Calculated properties

Te₀.₅Se₀.₂₉Ge₀.₂₁ glass; r2SCAN+rVV10 (remark: a learned potential made the glass); mass density: 4.99 g/cm^3
Al₀.₆₇Si₀.₃₃O₁.₆₇ glass; r2SCAN with HSE06's shift (remark: a learned potential made the glass); calculated Tauc gap energy E_T: 5.970 eV; real part of the refractive index at 633 nm: 1.606
amorphous Si51B39P10 oxide; r2SCAN+rVV10 (remark: a learned potential made the glass); longitudinal sound velocity: 4.93 km/s; shear wave speed: 2.91 km/s
amorphous HfSiO4, C on O's site; DFT-HSE06 (remark: this method failed its lab check; a learned potential made the glass); SD of the (+2/+1) level above E_V over sites: 0.22 eV; SD of the (+1/0) level above E_V over sites: 0.32 eV; SD of the (0/-1) level above E_V over sites: 0.59 eV; SD of the (-1/-2) level above E_V over sites: 0.52 eV; SD of the (+1/-1) level above E_V over sites: 0.37 eV; SD of the (0/-2) level above E_V over sites: 0.39 eV